Crystal  Symmetry  Functional  Relative increase in electrical resistivity with temperature at room temperature [% per K]  ρ(77 K) [uOhm cm]  ρ_wire (8 nm, 300 K, best of three axes) [uOhm cm]  300 K current-weighted mean free path of conduction electrons [nm]  Drude lifetime τD at room temperature [fs]  Electronic thermal conductivity κe at room temperature estimated using the Wiedemann-Franz law [W m⁻¹ K⁻¹]
Pt2Al3  P-3m1, trigonal  r²SCAN  0.39  0.77  20  31  26  120